r²SCAN+rVV10 gives BaSn2Te4 (I422) a perceptual lightness L* of 67, a redness (a*) of -1, a CIELAB b* (+ yellow, − blue) of 9 and a CIELAB chroma of 9.
r²SCAN predicts that tetragonal La2CuAu4Al3 (P-4m2, No. 115) has an absorption cross section per unit volume of a small sphere in water from 400 to 700 nm of 25 μm²/μm³ and an absorption cross section per unit volume of a small sphere in water from 700 to 1350 nm of 5.2 μm²/μm³.
r²SCAN gives cubic MnCoRuGe (F-43m, No. 216) a reflectance at 450 nm of 52 %, a reflectance at 550 nm of 52 %, a reflectance at 633 nm of 51 % and a reflectance at 650 nm of 50 %.
r²SCAN predicts that cubic Sr3NF3 (Pm-3m, No. 221) has a mean atomic volume of 19.4 A^3/atom.